DFT results

With r2SCAN+SOC, we obtain for Ni2B in P63/mmc a density of states within about 0.2 eV of the Fermi level of 0.618 states/eV per atom.

Calculations on D019 MoCo3 in P63/mmc (-3% uniaxial strain along [1-100]) with DFT (LDA) yield a density of states within about 0.2 eV of the Fermi level of 1.050 states/eV per atom, a spin polarisation near the Fermi level of 0.68 % and a largest spin moment on one atom of 0.096 μB.

Calculations on AuCu$_{2}$AsSe$_{4}$ in #111 with DFT-HSE06 yield a density of states within about 0.2 eV of the Fermi level of 0.465 states/eV per atom.

Calculations on CoAl$_{5}$ in #164 (on the lattice of PtAl5) with MS-PBEl yield a density of states within about 0.2 eV of the Fermi level of 0.471 states/eV per atom, a spin polarisation near the Fermi level of -25.63 % and a largest spin moment on one atom of 0.938 μB.

Calculations on Mg5PdIn2 in I4/mmm with DFT-r2SCAN (remark: doubtful) yield a density of states within about 0.2 eV of the Fermi level of 0.307 states/eV per atom.

Calculations on LuGeSi in #63 (on the lattice of YGeSi) with DFT-r2SCAN yield a density of states within about 0.2 eV of the Fermi level of 0.387 states/eV per atom, a shear modulus (Hill average) of 45.99 GPa, a Young's modulus (Hill average) of 110.8 GPa, a Poisson's ratio (Hill average) of 0.204, a longitudinal speed of sound in a polycrystal of 4.117 km/s and a transverse speed of sound in a polycrystal of 2.510 km/s.

Calculations on VMnIr$_{2}$ in #123 with v2-sregTM (remark: doubtful) yield a density of states within about 0.2 eV of the Fermi level of 0.752 states/eV per atom, a mean Fermi velocity of 4.314 10⁵ m/s, a spin polarisation near the Fermi level of -43.40 % and a largest spin moment on one atom of 2.321 μB.

Calculations on MgIn$_{2}$ in #139 (+3% uniaxial strain along [110]) with DFT (LDA) yield a density of states within about 0.2 eV of the Fermi level of 0.422 states/eV per atom, a mean Fermi velocity of 11.38 10⁵ m/s, an energy relative to the unstrained cell of 0.411 meV/atom and a uniaxial stress, positive in tension of 0.659 GPa.